{"compound": "Ba3Sr5S8", "space_group": "Amm2", "method": "DFT-LDA", "remark": "doubtful: it includes the strain energy of another functional's geometry", "alloy formation enthalpy from the P63/mmc parent compounds BaS and SrS [meV per atom]": 23.89}
{"compound": "ordered Ba0.25Sr0.75S", "space_group": "P63/mmc, hexagonal", "method": "HSE", "alloy formation enthalpy from the P63/mmc parent compounds BaS and SrS [meV per atom]": 21.21}